DFT results

LDA run on hexagonal TaGe2 in P6222, hexagonal finished: density of states within about 0.4 eV of the Fermi level = 0.323 states/eV per atom
r2SCAN run on In4Al3As4Sb3 in Imm2, neutral In vacancy (site 3 of 4), 28-atom cell, from the pure elements (remark: doubtful) finished: formation energy = 3.83 eV
r2SCAN+D3(BJ) run on (100)-oriented monoclinic Mg2C3 surface in C2/m, monoclinic, d_slab = 14.0 Å finished: computed band gap = 1.10 eV
r2SCAN run on monoclinic SnGe8C in Cm, monoclinic finished: lattice constant a = 6.832 Å, lattice constant b = 3.945 Å, lattice constant c = 16.36 Å
PBEsol run on orthorhombic ordered Sn0.375Si0.125Ge0.5 in Pmm2, orthorhombic, substitutional Sb impurity at the Sn site (next to 2 Ge and 2 Sn), 1-in-12 replacement finished: density of states within about 0.4 eV of the Fermi level = 0.189 states/eV per atom
LDA run on (11-20)-oriented O3-NaTiS2 surface in R-3m, rhombohedral, d_slab = 13.9 Å (remark: doubtful: it includes the strain energy of another functional's geometry) finished: surface energy = 0.77 J/m²
HSE12s run on (10-10)-oriented hexagonal Sr2Mg6Zn3 surface in P-62m, hexagonal, d_slab = 14.7 Å finished: computed band gap = 0.00 eV
r2SCAN+rVV10 run on (10-10)-oriented rhombohedral Sc2Rh4ZnSn surface in R-3m, rhombohedral, d_slab = 5.1 Å finished: surface energy = 2.18 J/m²